Simulation summary

purple plague (Al₂Au), Zn-on-Au substitution, 1 in 16 by r²SCAN (remark: doubtful) => substitution energy E_sub 1.29 eV
B2 MgSc (Pm-3m), Cu-on-Mg substitution, 1 in 16 by r²SCAN+SOC (remark: doubtful: it includes the strain energy of another functional's geometry) => substitution energy E_sub -0.07 eV